First-principles data

With WC, we obtain for BaSrIrO₄ (Cmmm) (remark: doubtful: it includes the strain energy of another functional's geometry) an E − E(Cmcm ordering) of -6.170 meV/atom.